Calculated properties

[RPBE] aluminum impurity at the CSL Σ3 (111)[1-10] symmetric tilt boundary in face-centred cubic copper, area per solute atom of 0.66 nm² (remark: the same calculation in r2SCAN missed its lab check): segregation energy from a substitutional site in bulk Cu (negative if bound) (most stable site) = 0.00 eV